According to r2SCAN+D3, amorphous Ge27S73 (remark: a learned potential made the glass) has an energy of formation (E_form) of -0.217 eV atom⁻¹.
According to DFT (r2SCAN), amorphous Sr45Al40.5Y8Si6.5 oxide (remark: a learned potential made the glass) has an energy of formation (E_form) of -3.214 eV atom⁻¹.
According to DFT (r2SCAN), amorphous (SiO2)0.519(Ta2O5)0.259(La2O3)0.222 (remark: a learned potential made the glass) has an energy of formation (E_form) of -3.195 eV atom⁻¹.
According to r2SCAN+D3, amorphous Ga15Ge35S50 (at.%) (remark: a learned potential made the glass) has an energy of formation (E_form) of -0.331 eV atom⁻¹.